Calculated properties

With r²SCAN+rVV10, we obtain for a-Ge–Te–Se (43 at.% Ge, 38 at.% Te and 19 at.% Se) (remark: a learned potential made the glass) a density of 5.186 g/cm³, a Young's modulus of 26.7 GPa, a mean coordination of 2.83, a mean bond length of 2.594 Å and a formation energy of -0.0201 eV/atom.
With r²SCAN+rVV10, we obtain for amorphous silicon yttrium aluminum oxide (Y/(Si+Y+Al) = 0.25, Al/(Si+Y+Al) = 0.12) (remark: a learned potential made the glass) a density of 3.094 g/cm³, a Young's modulus of 80.0 GPa, a mean coordination of the cations of 4.59, a mean bond length of 1.882 Å and a formation energy of -3.21 eV/atom.
Calculations on amorphous tin zinc zirconium oxide (Zn/(Sn+Zn+Zr) = 0.38, Zr/(Sn+Zn+Zr) = 0.06) with r²SCAN+rVV10 (remark: a learned potential made the glass) yield a density of 6.280 g/cm³, a Young's modulus of 126 GPa, a mean coordination of the cations of 5.42, a mean bond length of 2.054 Å and a formation energy of -1.84 eV/atom.
Calculations on a-(Hf0.58Zr0.42)O2 with r²SCAN+rVV10 (remark: a learned potential made the glass) yield a density of 7.750 g/cm³, a Young's modulus of 144 GPa, a mean coordination of the cations of 6.50, a mean bond length of 2.119 Å and a formation energy of -3.70 eV/atom.
Calculations on amorphous hafnium aluminum zirconium oxide (Al/(Hf+Al+Zr) = 0.27, Zr/(Hf+Al+Zr) = 0.06) with r²SCAN+rVV10 (remark: a learned potential made the glass) yield a density of 8.027 g/cm³, a Young's modulus of 154 GPa, a mean coordination of the cations of 6.03, a mean bond length of 2.049 Å and a formation energy of -3.60 eV/atom.
With r²SCAN+rVV10, we obtain for a-Ge–Te (15 at.% Ge and 85 at.% Te) (remark: a learned potential made the glass) a density of 5.548 g/cm³, a Young's modulus of 19.2 GPa and a formation energy of 0.0931 eV/atom.
Calculations on a-Ga–Ge–Se (16 at.% Ga, 20 at.% Ge and 64 at.% Se) with r²SCAN+rVV10 (remark: a learned potential made the glass) yield a density of 4.369 g/cm³, a Young's modulus of 22.7 GPa, a mean coordination of 2.88, a mean bond length of 2.401 Å and a formation energy of -0.354 eV/atom.
With r²SCAN, we obtain for amorphous Co68B22C10 (remark: a learned potential made the glass) a density of 8.015 g/cm³, a mean coordination of 11.3, a mean bond length of 2.327 Å and a formation energy of 0.107 eV/atom.
Calculations on a-As–Te–Se (31 at.% As, 17 at.% Te and 52 at.% Se) with r²SCAN+rVV10 (remark: a learned potential made the glass) yield a density of 4.689 g/cm³, a Young's modulus of 15.7 GPa, a mean coordination of 2.34, a mean bond length of 2.485 Å and a formation energy of 0.00594 eV/atom.
Calculations on a-HfLaON (31.8 at.% Hf, 3.1 at.% La, 58.6 at.% O and 6.5 at.% N) with r²SCAN+rVV10 (remark: a learned potential made the glass) yield a density of 9.352 g/cm³, a Young's modulus of 145 GPa, a mean coordination of the cations of 6.40, a mean bond length of 2.162 Å and a formation energy of -3.53 eV/atom.
Calculations on amorphous Zr65Al27Ge8 oxide with r²SCAN+rVV10 (remark: a learned potential made the glass) yield a density of 4.937 g/cm³, a Young's modulus of 137 GPa, a mean coordination of the cations of 5.86, a mean bond length of 2.046 Å and a formation energy of -3.38 eV/atom.
With r²SCAN+rVV10, we obtain for amorphous indium tin silicon oxide (Sn/(In+Sn+Si) = 0.15, Si/(In+Sn+Si) = 0.11) (remark: a learned potential made the glass) a density of 6.414 g/cm³, a Young's modulus of 105 GPa, a mean coordination of the cations of 5.49, a mean bond length of 2.103 Å and a formation energy of -1.93 eV/atom.
Calculations on amorphous Fe73B14Sc13 with r²SCAN (remark: a learned potential made the glass) yield a density of 6.463 g/cm³, a mean coordination of 12.1, a mean bond length of 2.584 Å and a formation energy of 0.0248 eV/atom.
With r²SCAN+rVV10, we obtain for amorphous indium aluminum zirconium oxide (Al/(In+Al+Zr) = 0.23, Zr/(In+Al+Zr) = 0.18) (remark: a learned potential made the glass) a density of 5.781 g/cm³, a Young's modulus of 105 GPa, a mean coordination of the cations of 5.44, a mean bond length of 2.077 Å and a formation energy of -2.47 eV/atom.
With r²SCAN+rVV10, we obtain for a-Ge–Se–S (15 at.% Ge, 27 at.% Se and 58 at.% S) (remark: a learned potential made the glass) a density of 2.971 g/cm³, a Young's modulus of 11.1 GPa, a mean coordination of 2.30, a mean bond length of 2.224 Å and a formation energy of -0.0575 eV/atom.
Calculations on Fe–Si–B metallic glass (70 at.% Fe, 17 at.% Si and 13 at.% B) with r²SCAN (remark: a learned potential made the glass) yield a density of 6.850 g/cm³, a mean coordination of 12.0, a mean bond length of 2.499 Å and a formation energy of -0.0592 eV/atom.
Calculations on a-Ge–Te–S (10 at.% Ge, 83 at.% Te and 7 at.% S) with r²SCAN+rVV10 (remark: a learned potential made the glass) yield a density of 5.437 g/cm³, a Young's modulus of 19.0 GPa, a mean coordination of 2.40, a mean bond length of 2.735 Å and a formation energy of 0.0683 eV/atom.
With r²SCAN+rVV10, we obtain for a-ZrLaON (35.1 at.% Zr, 3.1 at.% La, 35.9 at.% O and 26 at.% N) (remark: a learned potential made the glass) a density of 5.575 g/cm³, a Young's modulus of 140 GPa, a mean coordination of the cations of 6.03, a mean bond length of 2.186 Å and a formation energy of -2.78 eV/atom.
With r²SCAN+rVV10, we obtain for a-Ge–Se–S (33 at.% Ge, 44 at.% Se and 23 at.% S) (remark: a learned potential made the glass) a density of 3.703 g/cm³, a Young's modulus of 16.4 GPa, a mean coordination of 2.65, a mean bond length of 2.329 Å and a formation energy of -0.226 eV/atom.
Calculations on a-Ge–Sb–Se (40 at.% Ge, 12 at.% Sb and 48 at.% Se) with r²SCAN+rVV10 (remark: a learned potential made the glass) yield a density of 4.895 g/cm³, a Young's modulus of 28.7 GPa, a mean coordination of 2.95, a mean bond length of 2.518 Å and a formation energy of -0.110 eV/atom.
With r²SCAN+rVV10, we obtain for amorphous In88Sn12 oxide (remark: a learned potential made the glass) a density of 6.798 g/cm³, a Young's modulus of 108 GPa, a mean coordination of the cations of 5.66, a mean bond length of 2.148 Å and a formation energy of -1.78 eV/atom.
Calculations on amorphous In-doped ZnO (21 cation % In) with r²SCAN+rVV10 (remark: a learned potential made the glass) yield a density of 5.929 g/cm³, a Young's modulus of 93.8 GPa, a mean coordination of the cations of 4.38, a mean bond length of 2.025 Å and a formation energy of -1.58 eV/atom.
With r²SCAN+rVV10, we obtain for amorphous tin zinc gallium oxide (Zn/(Sn+Zn+Ga) = 0.18, Ga/(Sn+Zn+Ga) = 0.11) (remark: a learned potential made the glass) a density of 6.367 g/cm³, a Young's modulus of 131 GPa, a mean coordination of the cations of 5.56, a mean bond length of 2.049 Å and a formation energy of -1.75 eV/atom.
With a learned potential, we obtain for a-Ge–As–Te (23 at.% Ge, 19 at.% As and 58 at.% Te) a density of 5.202 g/cm³, a number density of 29.85 atoms/nm³ and a mean coordination of 2.744.
With r²SCAN+rVV10, we obtain for amorphous zirconium silicon tellurium oxide (Zr0.21Si0.1Te0.69O2) (remark: a learned potential made the glass) a density of 5.070 g/cm³, a Young's modulus of 54.6 GPa, a mean coordination of the cations of 4.42, a mean bond length of 1.971 Å and a formation energy of -1.81 eV/atom.
Calculations on a-Ga–Ge–Si–Te–Se (15 at.% Ga, 7 at.% Ge, 6 at.% Si, 43.9 at.% Te and 28.1 at.% Se) with a learned potential yield a density of 4.820 g/cm³, a number density of 30.41 atoms/nm³ and a mean coordination of 2.71.
Calculations on amorphous W51Mo49 with r²SCAN (remark: a learned potential made the glass) yield a density of 14.35 g/cm³, a mean coordination of 12.9, a mean bond length of 2.892 Å and a formation energy of 0.386 eV/atom.
Calculations on W–Co–B metallic glass (58 at.% W, 13 at.% Co and 29 at.% B) with r²SCAN (remark: a learned potential made the glass) yield a density of 15.66 g/cm³, a mean coordination of 11.7, a mean bond length of 2.603 Å and a formation energy of 0.0990 eV/atom.
With r²SCAN+rVV10, we obtain for amorphous Ta43Al23Zr18Hf16 oxide (remark: a learned potential made the glass) a density of 6.810 g/cm³, a Young's modulus of 116 GPa, a mean coordination of the cations of 5.74, a mean bond length of 1.998 Å and a formation energy of -3.28 eV/atom.
With r²SCAN+rVV10, we obtain for amorphous hafnium zirconium yttrium titanium oxide (Zr/(Hf+Zr+Y+Ti) = 0.29, Y/(Hf+Zr+Y+Ti) = 0.12, Ti/(Hf+Zr+Y+Ti) = 0.08) (remark: a learned potential made the glass) a density of 7.401 g/cm³, a Young's modulus of 136 GPa, a mean coordination of the cations of 6.40, a mean bond length of 2.129 Å and a formation energy of -3.69 eV/atom.
Calculations on a-Sb–Te (48 at.% Sb and 52 at.% Te) with r²SCAN+rVV10 (remark: a learned potential made the glass) yield a density of 5.862 g/cm³, a Young's modulus of 21.2 GPa and a formation energy of 0.0250 eV/atom.
Calculations on Fe–Co–Hf–Ta metallic glass (55 at.% Fe, 23 at.% Co, 11 at.% Hf and 11 at.% Ta) with r²SCAN (remark: a learned potential made the glass) yield a density of 10.44 g/cm³, a mean coordination of 12.6, a mean bond length of 2.675 Å and a formation energy of 0.0390 eV/atom.